## non-crystalline Al2O3 carrying 7.2 OH per nm² of surface, surface Al atom (bonded to 5 O, and to O of the adsorbate; 2.0 Å below the adsorbate-free surface's top heavy atom) beside intact adsorbed RuCpEt(CO)2, coverage 0.90 per nm²
r²SCAN ΔSCF on r²SCAN+rVV10 geometries results
remark: its lab check passed, but had no case like this; one small patch, and a learned potential made the glass; the surface is metastable, as it has a lower form
Al 2p3/2 core-level shift with respect to the substrate line: 0.84 eV
Al 2p3/2 CLS in the initial-state approximation, relative to the substrate peak: 0.74 eV
relaxation contribution to the Al 2p3/2 chemical shift with respect to the substrate peak: 0.10 eV